Computed values

Within r2SCAN+rVV10, a Cl atom (bonded to Al of the surface) of reacted SiH2Cl2 (split into ClH2Si (on Al and F) and Cl (on Al)) on AlN(0001) surface with three F atoms per four surface Al atoms (coverage 1.00 × 10¹⁴ cm⁻²) (remark: the slab has an unscreened polarization field; other products may be lower) is found to have a distance from adsorbate Cl to the bonded surface Al atom of 2.12 angstrom and a z − z(top heavy atom of the adsorbate-free surface) of 0.4 angstrom.